Simulation summary

SCAN gives Ga5AlP6 (gallium aluminum phosphide) [P31m] a hole eff. mass (directional harmonic avg.) of 0.300 m₀.

DFT-r2SCAN predicts that Ni2GeSi [Pmc21] (+2.4% biaxial strain in the (001) plane) has a theoretical band gap Eg of 0.0 eV.